DFT results

Crystal & Symmetry & System & Functional & E$_{vac}$ − E$_{F}$ [eV] \\
\hline
IrCaB & C2/m & (110)-oriented surface, 10.9 Å film & TASK & 3.1 \\